## Li4PtCrO6 (space group C2)
hybrid DFT (HSE06) results
calculated direct gap E_g^dir: 1.95 eV
calculated band gap with SOC: 1.78 eV

## CrPaF6 (space group I4/mmm)
hybrid DFT (HSE06) results
maximum absolute site-projected moment within Cr spheres: 3.15 μ_B
maximum absolute site-projected moment within Pa spheres: 0.81 μ_B

## Mn5Co24 (space group I-43m)
DFT (r2SCAN) results
volume dependence of the magnetic moment, ∂ln m/∂ln V: 0.51
bulk modulus: 190 GPa

## Y5Zn3 (space group P4/mmm)
DFT (r2SCAN) results
net magnetization: 0.00 μB per atom